DFT results

According to harmonic transition-state theory on RPBE//rev-vdW-DF2, the reaction BH3* + F* → BH2* + HF* on Ru(0001) precovered with 11.8 F per nm² (1.02 nm² cell) (remark: an adsorbed state may be short-lived; only an estimate, as no saddle converged) has a log10 of the backward rate constant in s⁻¹ (300 °C, per site at unit coverages) of -11.3.